Ca2SiB2O7 in P-421m; r2SCAN; NLO coefficient d<sub>powder</sub>: 0.19 pm/V; maximum second-order NLO coefficient d for co-polarized fundamental and SH waves: 0.26 pm/V; Miller's delta: 0.024 pm/V
CdSnF6 in R-3, at 300 K; r2SCAN; phononic part of the thermal conductivity for heat flow along the crystallographic a axis: 2.1 W/mK; LTC along the b-axis: 2.1 W/mK; lattice thermal conductivity along [001]: 2.9 W/mK
Cu2 Mg1 S3 Se1 Si1 in Cm, no. 8; r2SCAN; maximum squared thickness-shear coupling factor: 1.6 %; maximum effective transverse piezoelectric coefficient e<sub>31</sub>,f: 0.33 C/m²; maximum energy harvesting figure of merit: 1.4 GPa
Ag1 In1 Se3 Zn1 in Cm, no. 8; r2SCAN+rVV10; average vibrational frequency of the silver atoms: 76 cm^-1; average vibrational frequency of the zinc atoms: 141 cm^-1; average vibrational frequency of the indium atoms: 124 cm^-1; average vibrational frequency of the selenium atoms: 152 cm^-1
Gd1 O9 Ta3 in P2<sub>1</sub>/m, no. 11; HSE06; ε<sub>∞</sub>: 4.55; optical index n: 2.13; double refraction: 0.102; sub-bandgap reflectance: 0.131; electronic polarizability volume: 21.1 Å³ per formula unit
double perovskite Cs<sub>2</sub>NaLaCl<sub>6</sub>, negative charge carriers (e⁻); r2SCAN with spin–orbit coupling (remark: The electrons are so heavy that they may hop rather than move in bands, which the calculation assumes); peak τ-scaled power factor σS²/τ at 300 K: 0.18 ×10¹⁰ W/(m K² s); peak τ-scaled power factor σS²/τ at 600 K: 0.27 ×10¹⁰ W/(m K² s); peak τ-scaled power factor σS²/τ at 900 K: 0.45 ×10¹⁰ W/(m K² s)
Cr1 Ga1 O3 in C2/c, no. 15; r2SCAN+U; average vibrational frequency of the gallium atoms: 253 cm^-1; average vibrational frequency of the chromium atoms: 323 cm^-1; average vibrational frequency of the oxygen atoms: 498 cm^-1
Cr1 La1 Se3 in Pnma, no. 62, at 300 kelvin; r2SCAN; percentage ratio of third-order to harmonic forces under classical thermal sampling: 16; four-phonon percentage of the total scattering rate of heat-carrying phonons: 7; tunnelling contribution as a percentage of thermal conductivity: 6
WZ GaAs; r2SCAN; Ga c-axis RMS displacement at 298 K: 0.091 Å; rms vibrational amplitude of gallium in a direction perpendicular to c at 298 K: 0.090 Å; As c-axis RMS displacement at 298 K: 0.082 Å; rms vibrational amplitude of arsenic in a direction perpendicular to c at 298 K: 0.083 Å
K3Mo2Br9 in P63/m; HSE06; ε<sub>∞</sub>: 3.37; optical index n: 1.83; double refraction: 0.088; sub-bandgap reflectance: 0.087; electronic polarizability volume: 46.1 Å³ per formula unit
Ca2 Mg1 P2 in Cmc2<sub>1</sub>, no. 36; r2SCAN; vibrational frequency with the highest IR intensity: 225 cm^-1; maximum IR mode intensity: 591 km/mol; ΣI_IR: 2843 km/mol; ω<sub>LO</sub>,max: 407 cm^-1
Ag1 Al5 Te8 in P-42m, no. 111, at 300 kelvin; r2SCAN+rVV10; frequency at 50% cumulative lattice thermal conductivity for 100 nm grains: 44 cm^-1; frequency at 90% cumulative lattice thermal conductivity for 100 nm grains: 101 cm^-1
Ba2 Mn1 O6 Ti1 in R-3m, no. 166; r2SCAN+U; per-axis rms displacement of Ba atoms from equilibrium at 298 K: 0.076 Å; per-axis rms displacement of Mn atoms from equilibrium at 298 K: 0.057 Å; per-axis rms displacement of Ti atoms from equilibrium at 298 K: 0.062 Å; per-axis rms displacement of O atoms from equilibrium at 298 K: 0.078 Å
Ag3 Se3 Y1 in R-3, no. 148, holes in the valence band; r2SCAN with spin–orbit coupling (remark: The undoped crystal's own electrons and holes change the coefficient by 10 μV/K or more up to 10¹⁸ per cm³ at 900 K, and the second set's often at heavier doping and lower temperature too. Those values hang on the gap, and on giving electrons and holes the same relaxation time. r2SCAN usually makes a gap too narrow. HSE06 gives these bands a gap of 1.49 eV); thermoelectric power at 600 K and a carrier density of 1e+18 cm⁻³: 647 μV/K; thermoelectric power at 600 K and a carrier density of 1e+19 cm⁻³: 450 μV/K; thermoelectric power at 600 K and a carrier density of 1e+20 cm⁻³: 262 μV/K; thermoelectric power at 600 K and a carrier density of 1e+21 cm⁻³: 99 μV/K
Mn1 O6 Sc2 V1 in P1, no. 1, at 600 kelvin; r2SCAN+U; frequency at 50% cumulative lattice thermal conductivity for 100 nm grains: 91 cm^-1; frequency at 90% cumulative lattice thermal conductivity for 100 nm grains: 227 cm^-1
Na<sub>2</sub>S·5H<sub>2</sub>O in Cmcm, no. 63; r2SCAN+rVV10; rms displacement of H along the a axis at 298 K: 0.203 Å; square root of the b-axis mean-square displacement of H at 298 K: 0.205 Å; H c-axis RMS displacement at 298 K: 0.186 Å; rms displacement of S along the a axis at 298 K: 0.134 Å; square root of the b-axis mean-square displacement of S at 298 K: 0.134 Å; S c-axis RMS displacement at 298 K: 0.116 Å
C2 Li2 O4 in P2<sub>1</sub>/c, no. 14, negative charge carriers (e⁻); r2SCAN with spin–orbit coupling; thermoelectric power at 600 K and a carrier density of 1e+18 cm⁻³: -776 μV/K; thermoelectric power at 600 K and a carrier density of 1e+19 cm⁻³: -578 μV/K; thermoelectric power at 600 K and a carrier density of 1e+20 cm⁻³: -379 μV/K; thermoelectric power at 600 K and a carrier density of 1e+21 cm⁻³: -183 μV/K
half-Heusler ScPtSb in F-43m, at 600 K; r2SCAN; percentage ratio of third-order to harmonic forces under classical thermal sampling: 22; four-phonon percentage of the total scattering rate of heat-carrying phonons: 8; tunnelling contribution as a percentage of thermal conductivity: 1
Nb6 O21 Sr7 in R-3, no. 148; r2SCAN (remark: has imaginary modes); most negative phonon frequency: -28 cm^-1
Na1 Nd1 Se2 in R-3m, no. 166, holes in the valence band; HSE06; thermoelectric power at 600 K and a carrier density of 1e+18 cm⁻³: 697 μV/K; thermoelectric power at 600 K and a carrier density of 1e+19 cm⁻³: 499 μV/K; thermoelectric power at 600 K and a carrier density of 1e+20 cm⁻³: 302 μV/K; thermoelectric power at 600 K and a carrier density of 1e+21 cm⁻³: 124 μV/K
Cd1 Cl2 in R-3m, no. 166, holes in the valence band; r2SCAN with spin–orbit coupling; thermoelectric power at 300 K and a carrier density of 1e+18 cm⁻³: 786 μV/K; thermoelectric power at 300 K and a carrier density of 1e+19 cm⁻³: 588 μV/K; thermoelectric power at 300 K and a carrier density of 1e+20 cm⁻³: 390 μV/K; thermoelectric power at 300 K and a carrier density of 1e+21 cm⁻³: 195 μV/K
cubic Laves phase YFe<sub>2</sub>; PBEsol; electronic mean free path λ at T = 300 K weighted by contribution to the current: 4.6 nm; spin polarisation of the current towards the majority spin: 0.0 %
Br1 P7 Sr2 in P2<sub>1</sub>3, no. 198; r2SCAN; P–P nearest-neighbor distance: 2.16 Å; d<sub>NN</sub>(Sr–Br): 3.14 Å; d<sub>NN</sub>(Sr–P): 3.14 Å
Ba1 O6 W2 in C2/m, no. 12, at 300 kelvin; r2SCAN+U; phonon frequency at which cumulative κ<sub>lat</sub> reaches 50% of the total: 51 cm^-1; phonon frequency at which cumulative κ<sub>lat</sub> reaches 90% of the total: 237 cm^-1
CuZnGaSe3 in Cm, electrons; r2SCAN with spin–orbit coupling (remark: The undoped crystal's own electrons and holes change the coefficient by 10 μV/K or more up to 10¹⁸ per cm³ at 600 K and up to 10¹⁸ at 900 K, and the second set's often at heavier doping and lower temperature too. Those values hang on the gap, and on giving electrons and holes the same relaxation time. r2SCAN usually makes a gap too narrow. HSE06 gives these bands a gap of 1.17 eV); thermoelectric power at 300 K and a carrier density of 1e+18 cm⁻³: -198 μV/K; thermoelectric power at 300 K and a carrier density of 1e+19 cm⁻³: -67 μV/K; thermoelectric power at 300 K and a carrier density of 1e+20 cm⁻³: -30 μV/K
Pb3SnTe4 in P4/mmm, electrons; r2SCAN with spin–orbit coupling (remark: The undoped crystal's own electrons and holes change the coefficient by 10 μV/K or more up to 10¹⁹ per cm³ at 300 K, up to 10¹⁹ at 600 K and up to 10²⁰ at 900 K, and the second set's often at heavier doping and lower temperature too. Those values hang on the gap, and on giving electrons and holes the same relaxation time. r2SCAN usually makes a gap too narrow. HSE06 gives these bands a gap of 0.06 eV); peak τ-scaled power factor σS²/τ at 300 K: 7.3 ×10¹⁰ W/(m K² s); peak τ-scaled power factor σS²/τ at 600 K: 28 ×10¹⁰ W/(m K² s); peak τ-scaled power factor σS²/τ at 900 K: 60 ×10¹⁰ W/(m K² s)
ordered Hg<sub>0.5</sub>Cd<sub>0.5</sub>Te<sub>0.5</sub>Se<sub>0.5</sub> in R3m, no. 160, holes in the valence band; HSE06 with spin–orbit coupling; thermoelectric power at 300 K and a carrier density of 1e+18 cm⁻³: 286 μV/K; thermoelectric power at 300 K and a carrier density of 1e+19 cm⁻³: 151 μV/K; thermoelectric power at 300 K and a carrier density of 1e+20 cm⁻³: 66 μV/K
MgZnTe2 in P-4m2, at 300 K; r2SCAN+rVV10; percentage ratio of third-order to harmonic forces under classical thermal sampling: 22; four-phonon percentage of the total scattering rate of heat-carrying phonons: 21; tunnelling contribution as a percentage of thermal conductivity: 0.00
Hf<sub>2</sub>AlN MAX phase; r2SCAN; ħω_p,a: 4.7 eV; c-axis plasma frequency: 3.9 eV
Bi1 F1 O6 Ta2 in Imma, no. 74, holes in the valence band; r2SCAN with spin–orbit coupling; thermoelectric power at 600 K and a carrier density of 1e+18 cm⁻³: 825 μV/K; thermoelectric power at 600 K and a carrier density of 1e+19 cm⁻³: 626 μV/K; thermoelectric power at 600 K and a carrier density of 1e+20 cm⁻³: 428 μV/K; thermoelectric power at 600 K and a carrier density of 1e+21 cm⁻³: 230 μV/K
C<sub>2</sub>H<sub>5</sub>LiS in P2<sub>1</sub>/c, no. 14; r2SCAN+rVV10; average vibrational frequency of the lithium atoms: 370 cm^-1; average vibrational frequency of the carbon atoms: 599 cm^-1; average vibrational frequency of the hydrogen atoms: 1570 cm^-1; average vibrational frequency of the sulfur atoms: 287 cm^-1
PtCr2O6 in Pnnm, at 300 K; r2SCAN+U; lattice thermal conductivity κ<sub>L</sub> of an individual 100 nm crystallite along the a axis: 7.8 W/mK; lattice thermal conductivity κ<sub>L</sub> of an individual 100 nm crystallite along the b axis: 18 W/mK; intragranular κ<sub>lat</sub> along the c axis (grain size 100 nm): 13 W/mK